Ag3AsS4 [I-42m] / DFT-HSE06 / Young's modulus 38.6 GPa / shear modulus 14 GPa / bulk modulus 51 GPa